DFT results

According to r2SCAN+rVV10, stannite InMn2CuSe4 (uniaxial strain ∥ [110]: -0.5%) has a magnetization M of 0.0 μB per atom.